Relaxed structures from a DFT study of an O vacancy near the interface of amorphous Al2O3 on SnO(001)

They can include metastable forms and reference structures, such as a clean host or a free molecule. Learned potentials proposed many of the starting structures, and made any amorphous part.

A reaction's end (Al50H2O122Sn48, charge +2), relaxed in HSE06+D3(BJ):
222
Lattice="10.7281 0 0 0 10.7281 0 0 0 28.4067" pbc="T T T"
Sn 7.026 1.954 1.712
Sn 1.685 2.053 1.743
Sn 4.487 4.668 1.707
Sn 9.891 4.704 1.682
Sn 7.12 7.365 1.692
Sn 9.66 10.079 1.704
Sn 1.797 7.485 1.871
Sn 4.256 10.029 1.884
O 0.244 0.741 2.849
O 8.482 3.33 2.76
O 8.569 6.01 2.845
O 5.593 0.608 2.92
O 3.12 3.395 2.924
O 5.883 5.974 2.88
O 0.537 6.124 2.897
O 3.2 6.086 2.855
O 5.682 8.654 2.859
O 8.373 8.696 2.949
O 0.318 8.8 2.887
O 2.908 0.718 2.996
O 8.271 0.662 2.964
O 5.8 3.287 2.958
O 0.426 3.425 3.004
O 2.996 8.742 3.193
Sn 9.709 2.039 4.005
Sn 1.81 4.736 4.038
Sn 7.2 4.651 3.971
Sn 9.784 7.381 4.008
Sn 7.005 10.019 4.041
Sn 4.372 2.027 4.063
Sn 4.486 7.318 4.068
Sn 1.567 10.143 4.098
Sn 7.052 1.922 6.511
Sn 1.691 2.009 6.532
Sn 9.862 4.613 6.506
Sn 4.495 4.655 6.522
Sn 7.138 7.295 6.521
Sn 1.771 7.378 6.54
Sn 4.32 10.022 6.534
Sn 9.688 9.973 6.542
O 0.273 0.637 7.638
O 8.488 3.236 7.63
O 5.714 8.651 7.635
O 5.644 0.588 7.688
O 8.317 0.562 7.731
O 2.952 0.676 7.708
O 5.8 3.277 7.727
O 3.109 3.366 7.68
O 8.552 5.927 7.654
O 0.509 5.997 7.675
O 3.179 6.04 7.672
O 5.863 5.973 7.723
O 0.339 8.677 7.714
O 0.426 3.313 7.812
O 8.386 8.602 7.803
O 3.04 8.719 7.82
Sn 9.73 1.926 8.788
Sn 4.382 1.973 8.817
Sn 7.186 4.597 8.792
Sn 1.816 4.686 8.79
Sn 4.465 7.336 8.801
Sn 9.809 7.271 8.808
Sn 6.995 9.967 8.803
Sn 1.646 10.056 8.817
Sn 10.012 4.567 11.202
Sn 4.447 4.794 11.185
Sn 7.118 1.634 11.315
Sn 1.682 1.829 11.332
Sn 1.871 7.45 11.326
Sn 9.751 9.897 11.266
Sn 7.058 7.19 11.361
Sn 4.317 10.019 11.536
O 0.219 0.576 12.329
O 0.614 5.956 12.302
O 8.283 0.273 12.431
O 3.436 3.365 12.406
O 6.021 5.57 12.431
O 3.274 6.122 12.375
O 8.213 3.008 12.539
O 0.453 3.241 12.515
O 8.725 5.714 12.484
O 0.318 8.608 12.487
O 5.695 8.592 12.518
O 5.594 0.722 12.617
O 8.365 8.323 12.695
O 2.845 0.714 12.814
O 2.994 8.748 12.858
Sn 9.907 7.147 13.424
Sn 1.952 4.6 13.51
Sn 9.769 1.886 13.651
Sn 7.386 4.596 13.718
Sn 7.1 9.785 13.732
Sn 4.243 1.933 13.857
Sn 4.338 7.375 13.863
Sn 1.535 10.03 13.871
O 10.497 4.506 15.626
H 7.058 1.572 15.765
H 6.39 1.88 15.909
Al 10.436 6.476 15.925
O 1.534 6.2 16.061
O 3.149 8.67 16.293
Al 1.366 4.486 16.564
O 0.139 8.159 16.637
O 2.603 3.401 16.832
O 8.963 6.002 16.909
Al 1.928 7.668 16.942
O 3.513 0.707 17.078
Al 9.557 4.334 17.127
O 0.598 1.545 17.231
O 8.911 10.716 17.268
Al 3.877 9.806 17.408
Al 2.299 1.852 17.556
O 8.691 2.904 17.578
Al 9.885 9.236 17.625
O 5.88 3.965 17.66
Al 9.755 1.446 17.855
O 8.322 8.483 17.922
O 5.659 9.38 17.918
O 0.315 4.673 18.052
Al 7.347 10.172 18.155
Al 7.021 2.894 18.375
O 4.319 6.775 18.412
Al 8.376 6.803 18.373
O 1.724 7.109 18.628
O 6.734 1.168 18.695
O 6.759 6.574 18.851
Al 5.563 7.874 18.907
O 2.911 9.522 18.908
Al 5.834 5.047 19.021
O 10.704 9.363 19.198
Al 0.535 5.883 19.371
O 2.386 1.813 19.464
O 9.62 1.15 19.564
O 9.486 6.148 19.562
Al 3.287 6.152 19.644
O 7.148 4.01 19.794
Al 1.573 8.547 19.872
O 7.701 10.044 19.935
Al 2.977 0.188 20.004
O 1.972 4.962 20.081
O 4.619 5.135 20.352
Al 9.54 10.015 20.433
Al 6.457 0.701 20.453
Al 2.173 3.219 20.612
O 5.705 8.355 20.643
O 4.582 0.514 20.65
O 0.581 7.222 20.76
Al 10.029 1.947 21.027
O 3.032 7.361 20.961
O 1.92 9.905 21.097
Al 9.435 6.619 21.342
O 8.952 8.4 21.283
O 6.294 2.224 21.388
O 0.654 2.963 21.401
Al 7.244 8.939 21.498
Al 7.3 3.812 21.567
O 3.604 3.115 21.667
O 10.104 0.329 21.793
O 8.908 3.079 21.781
Al 4.672 1.763 21.937
O 7.899 5.736 21.875
Al 4.501 7.871 21.866
Al 4.367 4.786 22.146
Al 1.512 6.368 22.053
O 6.881 10.611 22.07
O 10.623 5.501 22.281
O 5.013 6.426 22.658
O 2.674 5.233 22.836
Al 2.125 9.378 22.757
Al 10.153 3.837 22.872
O 6.028 4.252 22.948
O 3.887 9.148 22.931
Al 6.743 6.283 23.098
O 6.896 8.173 23.05
O 1.522 7.758 23.215
Al 10.534 0.517 23.513
O 4.417 1.03 23.508
Al 7.393 0.559 23.577
O 10.599 2.253 23.809
O 1.391 10.542 23.801
O 7.31 2.217 24.08
O 8.96 10.646 24.064
O 9.147 4.325 24.281
Al 4.696 9.916 24.317
Al 5.878 3.289 24.629
O 4.019 3.604 24.581
Al 2.693 4.769 24.571
O 7.153 6.565 24.799
O 6.433 10.338 24.784
Al 1.482 7.369 24.926
Al 6.947 8.373 24.858
Al 3.755 1.77 25.044
O 1.101 4.253 25.126
O 5.156 8.352 25.233
Al 8.396 2.934 25.384
O 2.928 6.367 25.378
O 10.696 6.656 25.422
Al 0.525 2.501 25.482
O 2.116 1.776 25.645
Al 10.109 4.965 25.636
O 3.62 10.557 25.575
O 5.311 1.978 25.841
O 6.994 3.973 25.848
O 1.46 8.85 25.77
Al 9.098 10.541 25.843
Al 1.699 10.675 25.751
O 10.7 0.531 25.862
O 8.495 8.799 25.964
Al 7.083 5.654 26.304
Al 4.346 7.152 26.279
Al 6.325 0.679 26.389
O 8.03 1.116 26.386
O 9.884 3.252 26.373
Al 9.618 7.491 26.619
O 8.792 5.914 26.805
O 5.58 6.178 26.973
Al 3.889 9.942 27.322
O 3.436 8.188 27.413
Al 1.611 8.65 27.561
O 2.145 10.365 27.633
O 5.516 10.466 27.562
O 10.699 8.094 27.839
